{"formula": "CrNbN", "sg": "P4/nmm", "xc": "WC", "DOS within ~0.2 eV of EF [states/eV per atom]": 0.379}
{"formula": "AuCd5", "sg": "P-62m", "xc": "vdW-DF-C09", "calculated E_gap [eV]": 0.00}
{"formula": "AuRb5O2Te", "sg": "P4/mmm", "xc": "HISS", "remark": "doubtful", "directional harmonic mean hole mass ⟨1/mh*⟩⁻¹ [m_e]": 2.069}
{"formula": "ordered In0.5Ga0.5N", "sg": "I-42d", "case": "-0.5% isotropic strain within the (001) plane", "xc": "r2SCAN meta-GGA", "V/N [Å^3/atom]": 13.3}
{"formula": "AlGaInSb3", "sg": "Cc", "xc": "r2SCAN meta-GGA", "⟨dNN⟩ (Sb site, 4-fold coordination) [angstrom]": 2.723}
{"formula": "Sr2Ca2Zn2P2BiSb", "sg": "Cm", "xc": "CAM-B3LYP+SOC", "V/N [Å^3/atom]": 27.4}
{"formula": "Ga2AlPSb2", "sg": "Imm2", "xc": "HSE06 hybrid DFT", "calculated direct band gap [eV]": 0.928, "directional harmonic mean hole mass ⟨1/mh*⟩⁻¹ [m_e]": 0.154}
{"formula": "W2VMo", "sg": "F-43m", "xc": "PET-OMAD-S (machine-learned potential)", "formation energy from the elements [eV per atom]": -0.09}